Computed values

ScWRe2C3 (P3m1), along: 0 0 1
functional: r²SCAN
c-axis ideal tensile strength σ_ideal: 53.9 GPa
ε at σ_max in tension: 13 %

LiLaO2 (P4/mmm), along: 0 0 1
functional: r²SCAN
c-axis ideal tensile strength σ_ideal: 52.5 GPa
ε at σ_max in tension: 36 %

V5Os3B12 (P-6m2), along: 0 0 1
functional: r²SCAN
c-axis ideal tensile strength σ_ideal: 55.0 GPa
ε at σ_max in tension: 24 %

tungsten hemiboride (I41/amd), along: 0 0 1
functional: r²SCAN
c-axis ideal tensile strength σ_ideal: 22.7 GPa
ε at σ_max in tension: 8 %